At the rev-vdW-DF2 level, triclinic Ta2O5 (tantalum(V) oxide) (P-1) (on the lattice of V2O5) (remark: doubtful) shows a hole mass (harmonic mean over directions) of 1.933 m_e.

At the rev-vdW-DF2 level, CdSbO2F (P21/m) (+2% uniaxial strain along [010], other dimensions held) shows a hole mass (harmonic mean over directions) of 1.012 m_e, an energy relative to the unstrained cell of 2.413 meV/atom and a uniaxial stress, positive in tension of 2.778 GPa.

At the mBJ level, monoclinic Ag2HgSnSe2Te2 (C2) (remark: doubtful: the gap is so narrow that the bands may be inverted) shows a hole mass (harmonic mean over directions) of 0.178 m_e.

According to MGGAC, Au2Al2S3Te (C2) has a hole mass (harmonic mean over directions) of 0.653 m_e.

According to PBEsol, orthorhombic Nb2O5 (niobia) (Pmma) (+2% biaxial strain in the (001) plane, other dimensions held) has a hole mass (harmonic mean over directions) of 1.822 m_e, an energy relative to the unstrained cell of 14.04 meV/atom and a mean in-plane stress, positive in tension of 9.154 GPa.

At the HSE06 level, trigonal SrPbTeO6 (P312) (remark: doubtful) shows a hole mass (harmonic mean over directions) of 5.393 m_e.

According to vdW-DF-C09, monoclinic Co2BiAsS2 (P21) has a hole mass (harmonic mean over directions) of 0.516 m_e.

At the MGGAC level, rhombohedral Be2Zn3Se2Te3 (R3m) shows a hole mass (harmonic mean over directions) of 0.377 m_e.